Simulation summary

formula, space group, functional, incompressibility [GPa]
Rb2TlIn2, I4/mmm, r2SCAN+rVV10, 21